DFT results

compound & space group & system & method & ħω_p (r2SCAN, incl. any SOC correction) [eV] \\
\hline
Pt5Te6 & R-3m & spin-orbit: if heavy & the bands' velocities (r2SCAN, with PBEsol's spin-orbit correction) & 3.82 \\
GeSbTe3 & R3m & - & the bands' velocities (r2SCAN, with PBEsol's spin-orbit correction) & 3.49 \\
TaMoN & P4/nmm & - & the bands' velocities (r2SCAN, with PBEsol's spin-orbit correction) & 5.39 \\
In2SbTe & R-3m & spin-orbit: if heavy & the bands' velocities (r2SCAN, with PBEsol's spin-orbit correction) & 5.46 \\
Cs2Au5In8 & P3m1 & spin-orbit: if heavy & the bands' velocities (r2SCAN, with PBEsol's spin-orbit correction) & 3.56 \\
HfTaMoTc & F-43m & spin-orbit: if heavy & the bands' velocities (r2SCAN, with PBEsol's spin-orbit correction) & 7.29 \\
Rh3InBi2 & P63/mcm & spin-orbit: if heavy & the bands' velocities (r2SCAN, with PBEsol's spin-orbit correction) & 4.28 \\
ScHfN2 & I41/amd & - & the bands' velocities (r2SCAN, with PBEsol's spin-orbit correction) & 6.75 \\